{"formula": "monoclinic PtCo₂Ir", "sg": "C2/m", "xc": "GGA-PBEsol", "lattice constant a [Å]": 8.545, "lattice constant b [Å]": 2.646, "lattice constant c [Å]": 4.602, "density [g/cm³]": 16.39, "mean distance to the nearest neighbour [Å]": 2.576, "β of the conventional cell [°]": 100.3}
{"formula": "orthorhombic CdSn₂MgS₄", "sg": "Cmmm", "case": "at 6 GPa", "xc": "r²SCAN", "lattice constant a [Å]": 7.733, "lattice constant b [Å]": 10.87, "lattice constant c [Å]": 3.837, "density [g/cm³]": 5.174, "mean distance to the nearest neighbour [Å]": 2.689, "shortest distance from Sn to its first shell of neighbours [Å]": 2.718}